vdW-DF2 run on CoCp2 adsorbed on bare Pd(111), undissociated, 0.95 molecules/nm² (remark: partly dissociated, with a bond stretched by over 18%) finished: shortest bond from adsorbate Co to surface Pd = 2.50 Å
transition-state theory on RPBE with rev-vdW-DF2's prefactor run on a single Os adatom on bare θ-TaN(0001), ending in Ta (remark: the same calculation in r2SCAN+rVV10 missed its lab check on barriers) finished: hopping rate per path in the easiest direction at 25 °C = 12000 s⁻¹, hopping rate per path in the easiest direction at 100 °C = 550000 s⁻¹, hopping rate per path in the easiest direction at 250 °C = 4.2e+07 s⁻¹, hopping rate per path in the easiest direction at 400 °C = 4.7e+08 s⁻¹
LAK ΔSCF on r²SCAN geometries run on a-InGaZnO (In:Ga:Zn = 2:1:2), O atom (neighbours Zn at 1.88 Å (which has 4 O), Zn at 1.93 Å (3 O), In at 2.03 Å (5 O); 2.92 Å from the defect) at an O vacancy holding one H (charge -1; as H on metal; the missing O was bonded to 2 In and 2 Zn; nearest metals In at 2.0 Å, Zn at 2.0 Å, In at 2.1 Å, Zn at 2.3 Å and Ga at 3.4 Å) (remark: not checked against measurements; a learned potential made the glass; it may ionize in a larger cell; metals trap two of the electrons, and in HSE06 such forms are almost never as stable as charge +1; without the cell's charged background, about 0.2 eV higher per unit of positive charge) finished: O 1s core-level binding energy shift relative to the O average in the defect-free film = -0.77 eV
PBEsol on HSE06 geometries run on wurtzite AlN [P63mc], Ga on Al's site next to Li on Al's site, charge -1, spin 1/2, about Cs symmetry finished: net unpaired spin on all aluminum atoms combined = 0.02 electrons, net unpaired spin on all gallium atoms combined = 0.00 electrons, net unpaired spin on all lithium atoms combined = 0.02 electrons, net unpaired spin on all nitrogen atoms combined = 0.96 electrons